Computed values

compound  space group  case  functional  remark  result
hydroxylated (001) face of monoclinic-phase HfO2 bearing 7.6 bridging OH groups per square nanometer  -  surface O atom (bonded to 2 Hf, and to Hf of the adsorbate; 0.3 Å below the adsorbate-free surface's top heavy atom) beside intact adsorbed HfCl4, adsorbate coverage of 0.95 per nm²  r²SCAN ΔSCF on r²SCAN+rVV10 geometries  its lab check passed, but had no case like this; partly dissociated, with a bond stretched by over 18%  core-level O 1s binding energy (from the vacuum level of the adsorbate-free surface, calibrated to one measured line) 535.29 eV; core-level O 1s binding-energy shift (relative to the substrate's own line) -0.01 eV; initial-state part of the O 1s shift (relative to the substrate's own line) -0.13 eV; final-state (screening) part of the O 1s shift (relative to the substrate's own line) 0.12 eV
amorphous SiO2 with 4.1 OH per nm²  -  surface O atom (bonded to H and Si, and to Al of the adsorbate; 0.5 Å below the adsorbate-free surface's top heavy atom) beside the adsorbed product of the step O-H* + O-AlBr2* → (O)2AlBr* + HBr (earlier: AlBr3 monomer binds at O-H and loses Br as HBr), coverage 0.69 per nm²  r²SCAN ΔSCF on r²SCAN+rVV10 geometries  its lab check passed, but had no case like this; one small patch, and a learned potential made the glass; the surface is metastable, as it has a lower form; the product may have lower forms  core-level O 1s binding energy (from the vacuum level of the adsorbate-free surface, calibrated to one measured line) 540.32 eV; core-level O 1s binding-energy shift (relative to the substrate's own line) 2.11 eV; initial-state part of the O 1s shift (relative to the substrate's own line) 1.82 eV; final-state (screening) part of the O 1s shift (relative to the substrate's own line) 0.29 eV
hexagonal La2O3  -  Co on the La site (CoLa)  DFT-r2SCAN  -  unpaired electrons (charge +4) 4; unpaired electrons (charge +3) 3; unpaired electrons (charge +1) 5; unpaired electrons (charge 0) 4; unpaired electrons (charge -1) 3; unpaired electrons (charge -2) 2
Si  -  complex formed by the F interstitial and Sb on a lattice site (F_i–Sb_Si), N↑ − N↓ equivalent to 0 μB at q = +2 and 1 μB at q = +1  HISS  one charge is never the lowest (negative U); the pair isn't bound at some charges; such barriers missed their lab check, and real ones can be far lower  classical capture barrier from the configuration-coordinate curves (hole capture at charge +1) 0.29 eV
rhombohedral Bi2Te3  R-3m  Ta on Bi's site  DFT-HSE06  a charge may not be stable; this method missed its lab check on levels  zero phonon line (hole capture at charge +1) 0.54 eV; relaxation energy (hole capture at charge +1) 0.12 eV; emission peak if radiative (hole capture at charge +1) 0.42 eV; emission width at 300 K (hole capture at charge +1) 0.19 eV
a-Ga-Zn-O (cation ratio Ga:Zn = 1:2)  -  Zn atom (bonded to 3 O; to 4 O without the defect; 2.59 Å from the defect) at an O vacancy holding one H (charge +1; as H on metal; the missing O was bonded to 1 Ga and 3 Zn; nearest metals Ga at 1.7 Å, Zn at 2.2 Å, Zn at 2.3 Å, Zn at 2.6 Å and Zn at 3.4 Å)  DFT-r2SCAN  such values missed their lab check; a learned potential made the glass  quadrupole coupling C_Q of ⁶⁷Zn 49.2 MHz; field-gradient asymmetry η 0.68
amorphous In-Ga-Zn oxide (In:Ga:Zn = 1:2:1)  -  H atom (neighbours Ga at 1.54 Å (which has 3 O), Zn at 2.20 Å (4 O); nearest O at 2.65 and 2.67 Å) at an O vacancy holding two H (charge 0; as two H on metals; the missing O was bonded to 2 Ga and 1 Zn; nearest metals Ga at 1.7 Å, Zn at 2.6 Å, Ga at 2.6 Å, Ga at 3.1 Å and Ga at 3.1 Å)  DFT-r2SCAN  such values missed their lab check, which had only other elements; a learned potential made the glass; includes a lasting rearrangement of the glass  quadrupole coupling C_Q of ²H 0.086 MHz; field-gradient asymmetry η 0.06
rutile SnO2  #136  complex formed by Zn on the Sn site and N on the O site (ZnSn–NO), charge +2, C1 symmetry, further mode above the host's phonon bands: the highest of 2, largest on an O with 3 Sn as neighbours  DFT-r2SCAN  -  harmonic wavenumber 802 cm-1
a free-standing (010) film of 6 cation layers cut from polar orthorhombic (Pca21) Hf0.5Zr0.5O2  -  polar axis c, Hf and Zr in alternate planes, with 1 NH3 taken up on each face per 27 Å² cell  HSE06 on r²SCAN+rVV10 geometries  not checked against measurements; the bare film is only metastable; sensitive to the arrangement of H  change in ionisation energy from the bare film (from the bulk band edge, mean of both faces) -2.09 eV
CaTiO3 perovskite with 2 Er on Ti sites and 1 oxygen vacancy per 8 f.u.  -  lowest-energy configuration found, zero stress, space group P1, pseudocubic axes with a ≤ b ≤ c  DFT-PBEsol  not checked against measurements; includes local shifts around the defects  mean polar displacement of Ti along a 0.020 Å; mean polar displacement of Ti along b 0.087 Å; mean polar displacement of Ti along c 0.092 Å
amorphous In-Ga-Zn oxide (In:Ga:Zn = 2:3:1)  -  O atom (neighbours Ga at 1.84 Å (which has 5 O), Ga at 1.87 Å (4 O)), defect-free, quenched sample 5  DFT-r2SCAN  not checked against measurements; a learned potential made the glass  initial-state O 1s binding-energy shift (relative to its element's mean in the defect-free film) -0.28 eV
Al3 Zr1  #139  free-standing wire, 1.15 nm across and running along [100],, D0₂₃ structure, 24 atoms per repeat unit, composition Al18Zr6  PBEsol on rescaled r²SCAN geometries  this method missed its lab check on elements' work functions  work function 3.98 eV